trigonal GeSiTa (#153), (0001) surface plane by r²SCAN → work function 4.36 eV
tetragonal Nb5Sb4 (#87), (110) surface plane by r2SCAN+rVV10 → work function 4.24 eV